Simulation summary

| formula | symmetry | system | lab value | theory | remark | result |
|---|---|---|---|---|---|---|
| orthorhombic Nb<sub>2</sub>Tl<sub>5</sub>S<sub>4</sub>Cl<sub>9</sub> | #71 | lead replacing thallium (Pb<sub>Tl</sub>) (6-fold site), 1 in 10 | - | MS0 | - | calculated largest gap near E<sub>F</sub> 1.768 eV; calculated energy gap between occupied and unoccupied states 0.000 eV |
| trigonal magnesium orthosilicate | #164 | gallium replacing silicon (Ga<sub>Si</sub>), 1 in 6 | undoped Mg2SiO4 (forsterite, Pnma): band gap = 8.8 eV (298 K, approximate value) | HSE | - | calculated largest gap near E<sub>F</sub> 5.405 eV; calculated energy gap between occupied and unoccupied states 0.828 eV; total spin moment per cell 1 Bohr magnetons; largest single-site spin moment (m<sub>max</sub>) 0.298 Bohr magnetons |
| triclinic AgHg<sub>2</sub>I<sub>5</sub> (silver mercury iodide) | #1 | - | - | HSE | - | calculated largest gap near E<sub>F</sub> 2.371 eV; calculated energy gap between occupied and unoccupied states 2.371 eV |
| rhombohedral Cs<sub>4</sub>SrSn<sub>3</sub>Se<sub>9</sub> (cesium strontium tin selenide) | #146 | - | - | DSH | - | calculated largest gap near E<sub>F</sub> 3.483 eV; calculated energy gap between occupied and unoccupied states 3.483 eV |
| monoclinic BaP<sub>3</sub> (barium phosphide) | #12 | - | - | r²SCAN+rVV10 | - | calculated largest gap near E<sub>F</sub> 0.756 eV; calculated energy gap between occupied and unoccupied states 0.756 eV |
| monoclinic Ag<sub>2</sub>VPO<sub>6</sub> | #12 | tantalum replacing vanadium (Ta<sub>V</sub>), 1 in 4 | - | HSE | - | calculated largest gap near E<sub>F</sub> 2.778 eV; calculated energy gap between occupied and unoccupied states 2.778 eV |
| Ge6SnSe8 | - | sheet | - | BEEF-vdW | - | calculated largest gap near E<sub>F</sub> 0.720 eV; calculated energy gap between occupied and unoccupied states 0.720 eV |
| orthorhombic RbAuZnS<sub>2</sub> (rubidium gold zinc sulfide) | #67 | neutral zinc on the gold site (Zn<sub>Au</sub>), 30-atom cell | - | GGA-PBEsol | - | calculated largest gap near E<sub>F</sub> 1.501 eV; calculated energy gap between occupied and unoccupied states 0.000 eV |
| monoclinic Sc<sub>5</sub>GaN<sub>6</sub> (scandium gallium nitride) | #12 | - | - | revPBE0 | - | calculated largest gap near E<sub>F</sub> 2.220 eV; calculated energy gap between occupied and unoccupied states 2.220 eV |
| triclinic MnHgC<sub>4</sub>N<sub>4</sub>Se<sub>4</sub> | #1 | sulfur replacing selenium (S<sub>Se</sub>), 1 in 8 | - | HSE | doubtful: it relaxed to a cell whose proportions differ from the given one's by over 8% | calculated largest gap near E<sub>F</sub> 3.420 eV; calculated energy gap between occupied and unoccupied states 3.420 eV; total spin moment per cell 10 Bohr magnetons; largest single-site spin moment (m<sub>max</sub>) 4.256 Bohr magnetons |
| orthorhombic Ag<sub>3</sub>PSe<sub>4</sub> | #31 | - | - | optB88-vdW | - | calculated largest gap near E<sub>F</sub> 0.276 eV; calculated energy gap between occupied and unoccupied states 0.276 eV |
| orthorhombic RbAgO<sub>2</sub> (rubidium silver oxide) | #63 | nitrogen replacing oxygen (N<sub>O</sub>), 1 in 16 | - | HSE | - | calculated largest gap near E<sub>F</sub> 2.856 eV; calculated energy gap between occupied and unoccupied states 2.856 eV; total spin moment per cell 1 Bohr magnetons; largest single-site spin moment (m<sub>max</sub>) 0.824 Bohr magnetons |
| SrSiO3 | P-1 | Fe substituting for Si (site 3 of 3), 1 in 6 | - | AM05+U | doubtful | calculated largest gap near E<sub>F</sub> 2.178 eV |
| triclinic CdZn<sub>3</sub>Te<sub>4</sub> (cadmium zinc telluride) | #1 | neutral cadmium on the zinc site (Cd<sub>Zn</sub>) (site 2 of 3), 32-atom cell | - | HSE | - | calculated largest gap near E<sub>F</sub> 1.946 eV; calculated energy gap between occupied and unoccupied states 1.946 eV |
| monoclinic Cd<sub>2</sub>HgSeTe<sub>2</sub> | #8 | neutral cadmium on the mercury site (Cd<sub>Hg</sub>), 36-atom cell | - | evGW0@r²SCAN | - | calculated largest gap near E<sub>F</sub> 0.779 eV; calculated energy gap between occupied and unoccupied states 0.779 eV |
| TiMo4S8Se2 | - | neutral Se-on-Mo antisite (site 3 of 4) in a sheet, 30-atom cell | - | HSE | - | calculated largest gap near E<sub>F</sub> 0.562 eV; calculated energy gap between occupied and unoccupied states 0.065 eV |